{"compound": "silica", "space_group": "C2/c, #15", "system": "temperature: 600", "method": "Boltzmann equation in PET-MAD, on a structure that the potential relaxed and DFT didn't", "κC/(κP + κC) at 600 K (phonon BTE, ML potential) [%]": 26.00, "proportion of heat-carrying phonon scattering due to 4-phonon interactions at 600 K (Peierls-Boltzmann equation, machine-learning force field) [%]": 27.0, "thermal-conductivity-weighted median phonon mean free path at 600 K from the BTE with a machine-learning interatomic potential [nm]": 2.9, "BTE-calculated a-axis lattice thermal conductivity κL at T = 600 K using a machine learning potential (MLP) [W m-1 K-1]": 3.49, "bb component of the lattice thermal conductivity tensor at 600 K (BTE with MLIP force constants) [W m-1 K-1]": 2.23, "κL along c at 600 K (MLIP-BTE) [W m-1 K-1]": 3.83}
{"compound": "RbCuMg3Te4", "space_group": "Pm, #6", "method": "HSEsol", "ε∞": 4.44, "lowest optical phonon frequency at Γ [cm-1]": 36, "highest zone-centre phonon wavenumber with the longitudinal-optical (LO) correction [cm-1]": 310}
{"compound": "CaRh2P2", "space_group": "I4/mmm, #139", "method": "revTPSS", "mass density [g/cm3]": 6.66, "N(EF) [per eV per atom]": 0.65}
{"compound": "Ni2(AsO4)F", "space_group": "Cc", "system": "temperature: 300", "method": "Boltzmann equation in PET-OMat, on a structure that the potential relaxed and DFT didn't", "remark": "without scattering by spins", "bb component of the lattice thermal conductivity tensor at room temperature (BTE with MLIP force constants) [W m-1 K-1]": 3.91, "κL along c at room temperature (MLIP-BTE) [W m-1 K-1]": 3.61}
{"compound": "hambergite (Be2(BO3)(OH))", "method": "DFT-HSE06", "calculated band gap [eV]": 7.8}
{"compound": "Ga2Al4Sb3As3", "space_group": "I-42d, #122", "method": "r²SCAN+rVV10", "mass density [g/cm3]": 4.52, "energy relative to competing phases [meV/atom]": 43, "cohesive energy [eV atom⁻¹]": 3.59}
{"compound": "Li15Mg9Pd11AgSn12", "space_group": "P3m1, #156", "method": "r²SCAN+rVV10", "heat of formation [eV atom⁻¹]": -0.6}
{"compound": "GeTe2Se2S6O18F6", "space_group": "P-1, #2", "method": "HSE06+D3", "mean atomic volume [Å^3/atom]": 16}
{"compound": "Sr2AuO3", "space_group": "C2/m, #12", "method": "DFT-r2SCAN", "calculated EP at the smallest direct gap [eV]": 2.22}
{"compound": "OsIr", "space_group": "Pmma, #51", "method": "DFT-r2SCAN", "bulk modulus B0 [GPa]": 407}
{"compound": "Si2As11", "space_group": "P2/m, #10", "method": "DD-r²SCANH with spin-orbit coupling", "lowest direct band-to-band transition energy minus band gap in DD-r2SCANH [eV]": 0.00}
{"compound": "GaAl3As4", "space_group": "R3m", "method": "Boltzmann equation in r²SCAN", "relative coherence contribution to the lattice thermal conductivity at room temperature (BTE, r2SCAN) [%]": 0.43, "ratio of largest to smallest principal lattice thermal conductivity at room temperature from the phonon Boltzmann equation at the r²SCAN level": 1.56, "smallest principal value of the lattice thermal conductivity tensor at room temperature from the Boltzmann transport equation with r²SCAN [W m-1 K-1]": 34.23, "average phonon broadening relative to mode frequency at room temperature from the BTE with the r2SCAN functional [%]": 0.30, "average lattice thermal conductivity at room temperature (r2SCAN) [W m-1 K-1]": 46.9}
{"compound": "ScHfB4", "space_group": "Immm", "method": "DFT-PBEsol", "magnetic moment [μB/atom]": 0.0}
{"compound": "TaNb2Mo3", "space_group": "P-3m1", "method": "DFT-r2SCAN", "mean atomic volume [Å^3/atom]": 17}
{"compound": "Al10As4S9", "space_group": "R3, #146", "method": "r²SCAN+rVV10", "bulk modulus B0 [GPa]": 47}
{"compound": "Heusler ScPt2In", "method": "DFT-PBEsol", "magnetic moment [μB/atom]": 0.0}